{"compound": "amorphous InGaZnO4", "system": "O atom (bonded to 1 In, 1 Ga and 1 Zn; 3.54 Å from the defect) at an O vacancy holding two H (charge +2; as one H on metal and a hydroxyl; the missing O was bonded to 2 Ga and 1 Zn; nearest metals Ga at 2.0 Å, Zn at 2.1 Å, Ga at 2.5 Å, Ga at 3.1 Å and In at 3.4 Å)", "method": "DFT-r2SCAN", "remark": "such values missed their lab check; a learned potential made the glass", "C_Q(¹⁷O) [MHz]": 5.35, "quadrupolar asymmetry parameter ηQ": 0.69}